DFT results

Crystal	Space group	Functional	Powder-averaged static d [pm/V]	Largest static d for like polarisations [pm/V]
LiBH4	I-4	r2SCAN, static, by perturbation theory	0.24	0.33
Zn2Al3Sb3Te2	C2	r2SCAN, static, by perturbation theory	58.96	81.80
Tl3TaSe4 (thallium tantalum selenide)	I-43m, cubic	r2SCAN, static, by perturbation theory	11.12	15.20
H2 Na1 Nb1 O4	Pc, monoclinic	r2SCAN, static, by perturbation theory	6.71	12.97
Ag1 Al1 H4	I-4, tetragonal	r2SCAN, static, by perturbation theory	3.47	4.74
B2 Ge1 H2 O5	Cm, monoclinic	r2SCAN, static, by perturbation theory	1.34	2.53
LaHgAlSe4	Ama2	r2SCAN, static, by perturbation theory	14.59	18.04
K2 Li1 Nb1 O4	P2_1, monoclinic	r2SCAN, static, by perturbation theory	1.95	2.74
Na1 O3 Te1 Tl1	P3_1, trigonal	r2SCAN, static, by perturbation theory	9.20	15.08
N4 W1 Zn3	Pmn2_1, orthorhombic	r2SCAN, static, by perturbation theory	11.50	18.02
Li5 O9 Si2 V1	P1, triclinic	r2SCAN, static, by perturbation theory	0.91	1.48
RbHSO3	R3m	r2SCAN, static, by perturbation theory	0.37	0.52
H1 Li1 O3 P1 Tl1	P3, trigonal	r2SCAN, static, by perturbation theory	3.82	5.71
Li2BaTiTe4	I-42m	r2SCAN, static, by perturbation theory	67.42	92.11
delta-aluminium oxyhydroxide	Pmn2_1, orthorhombic	r2SCAN, static, by perturbation theory	0.47	0.80
B1 Cd1 Li1 S3	P3_1, trigonal	r2SCAN, static, by perturbation theory	13.59	18.96
ScO(OH) (scandium oxyhydroxide)	R3m, rhombohedral	r2SCAN, static, by perturbation theory	3.77	6.14
Pb2ZrTiO6	Cm	r2SCAN, static, by perturbation theory	7.74	13.21
Sr(OH)2·H2O	Pmc21	r2SCAN, static, by perturbation theory	0.33	0.47
CaBe2BN3	Amm2	r2SCAN, static, by perturbation theory	9.38	14.43
Ag1 Cl6 Nb1	R3, rhombohedral	r2SCAN, static, by perturbation theory	33.63	48.52
Bi1 Cs3 O3	P2_13, cubic	r2SCAN, static, by perturbation theory	0.17	0.23
BaCa(CO3)2 (barium calcium carbonate)	R32, rhombohedral	r2SCAN, static, by perturbation theory	1.20	1.75
Ag1 Li1 S3 Sn1	Cc, monoclinic	r2SCAN, static, by perturbation theory	19.73	32.34
Cs2 Se3	Imm2, orthorhombic	r2SCAN, static, by perturbation theory	42.49	99.50
As1 Ga1 O8 P2	P1, triclinic	r2SCAN, static, by perturbation theory	1.26	2.42
Na4MoO5	I4	r2SCAN, static, by perturbation theory	1.01	2.38
As4 In1 Li1 Si2	I-4, tetragonal	r2SCAN, static, by perturbation theory	79.01	107.95
Be1 N1 O2 P1	Cc, monoclinic	r2SCAN, static, by perturbation theory	0.71	1.18
As1 Rh1 S1	Pca2_1, orthorhombic	r2SCAN, static, by perturbation theory	8.75	15.62
LiLa6Al3Se14	P3	r2SCAN, static, by perturbation theory	4.26	6.65
Cl1 Mo1 Nb1 O5	Cm, monoclinic	r2SCAN, static, by perturbation theory	18.07	32.23